the gas-phase reaction MoI4 + NH3 → MoI3(NH2) + HI / transition-state theory on CCSD(T)//PBE0-D3(BJ) (remark: not checked against measurements; the barrier from the reactants' complex may be much higher) / log10 of the effective first-order rate constant in s⁻¹ for 100 Pa of coreactant at 200 °C -5.2 / log10 of the effective first-order rate constant in s⁻¹ for 100 Pa of coreactant at 300 °C -3.7 / log10 of the effective first-order rate constant in s⁻¹ for 100 Pa of coreactant at 400 °C -2.6